DFT results

HSE06 predicts that Cd on the Bi site in bismuth orthosilicate (Bi₄Si₃O₁₂) in No. 220 (1 in 8) (remark: doubtful: it includes the strain energy of another functional's geometry) has a substitution energy E_sub of 2.87 eV.
MACE-MPA-0 (machine-learned potential) predicts that SrCaGe (100) in No. 129 (12.2 Å film) has a specific surface energy of 0.54 J/m².
PET-OMat-S (machine-learned potential) gives NiAgZn₄ (100) in No. 12 (8.6 Å film) a specific surface energy of 0.81 J/m².
HSE06 predicts that CsSrCaO₆I in No. 146 has a theoretical band gap of 4.22 eV.
LDA gives As on the Se site (site 2 of 6) in MgCd₂Se₃ in No. 8 (1 in 12) (remark: doubtful) a total spin magnetic moment of the cell of 0.463 μB and a maximum local spin moment of 0.107 μB.
PBEsol+DMFT gives L12 Mn₃Ge a maximum dynamically screened moment of a d shell in the paramagnetic state of 2.834 μB and a largest unscreened (instantaneous) d-shell local moment of 3.198 μB.
r2SCAN gives Ti3Ag2Al in P4/mmm a spin polarization ratio near the Fermi energy of 11.05 % and a maximum local spin moment of 0.913 μB.
HSEsol predicts that Co₂PtNi₃ (010) in No. 38 (5.1 Å film) (remark: doubtful: the run may have ended in a false, metastable or unconverged electronic or spin state) has a magnetization M of 1.22 μ_B/atom.
HSE06 gives the (001) surface of NbPtGe in Pnma (3.7 Å film) (remark: doubtful: it includes the strain energy of another functional's geometry) a specific surface energy of 1.78 J/m².
r²SCAN+rVV10+SOC predicts that Te on the Se site (site 1 of 3) in La₈As₃Se₅ in No. 166 (1 in 10) has an average DOS within approximately ±0.4 eV of the Fermi level of 0.471 states/eV per atom.
r2SCAN gives aluminum diboride (AlB₂) in No. 191 a formation enthalpy of -0.05 eV atom⁻¹. In experiments on it, the formation enthalpy is -16 kcal/mol (298 K).
HSE06 predicts that CdZn₂S₃ (010) in No. 9 (11.7 Å film) has a theoretical minimum direct energy gap of 3.098 eV.